When a Zn atom (bonded to 4 O; 3.82 Å from the defect) at an O vacancy (charge 0; the missing O was bonded to 1 In and 3 Zn; nearest metals Zn at 1.8 Å, Zn at 1.9 Å, In at 2.2 Å, Zn at 2.8 Å and Zn at 3.4 Å) in amorphous In-Zn mixed oxide with a molar In-to-Zn ratio of 1:3 is calculated with HSE06 on r2SCAN geometries (remark: such values missed their lab check; a learned potential made the glass), the quadrupole coupling C_Q of ⁶⁷Zn is 22.2 MHz.

When a Zn atom (bonded to 4 O at 1.97 to 2.09 Å) in amorphous Ga-Zn mixed oxide with a molar Ga-to-Zn ratio of 5:1 (defect-free quenched configuration #8) is calculated with LAK on r2SCAN geometries (remark: such values missed their lab check; a learned potential made the glass), the quadrupole coupling C_Q of ⁶⁷Zn is 23.7 MHz.